Computed values

crystal, space group, method, remark, result
Y4Ni4Ga, "C2/m, #12", HSE06, doubtful: it includes the strain energy of another functional's geometry, formation energy -0.5 eV per atom
TiCo4Au, F-43m, PBEsol, doubtful, density of states within about 0.4 eV of the Fermi level 1.285 states/eV per atom; spin polarisation near the Fermi level -59.62 %; largest spin moment on one atom 1.277 μB